First-principles data

Within GGA-PBEsol, HfCrIr$_{2}$ (space group No. 10) is found to have a mean distance d$_{avg}$ of the 12 nearest atoms from the Hf site of 2.876 Å.